First-principles data

Compound & Space group & Theory & Bulk modulus [GPa] \\
\hline
V$_{3}$AsN & Cmcm & r2SCAN & 159 \\
LiMnZn6 & P4/mmm & r2SCAN & 79 \\
Ca$_{4}$MgAl$_{2}$Si$_{3}$O$_{14}$ & P1 & r2SCAN+rVV10 & 103 \\
ThAl$_{4}$Si$_{2}$ & Cmmm & r2SCAN+rVV10 & 102 \\
Ta3Ru5B2 & P4/mbm & PBEsol & 309 \\
W$_{15}$Rh$_{48}$Cu & Fmm2 & r2SCAN & 307 \\
Cu16ScIn7O32 & C2 & r2SCAN+U & 176 \\
SrPd$_{4}$Bi$_{2}$ & P4$_{2}$/mnm & r2SCAN & 91 \\